First-principles data

LiZnGaSe3 in Cm; DFT-r2SCAN; volume per atom: 23.1 Å^3/atom
NaLa2TaO6 in P21/c; DFT-PBE; computed minimum direct energy gap: 4.11 eV
Al1 Ce1 Co1 Ni1 in P63mc, No. 186; DFT-r2SCAN; mass density: 7.00 g/cc; cohesive energy (E_coh): 4.57 eV per atom; density of states at the Fermi energy: 0.795 per eV per atom
CaAu2O4 in I41/a; DFT-r2SCAN; shear elastic modulus: 53 GPa; Young's modulus: 138 GPa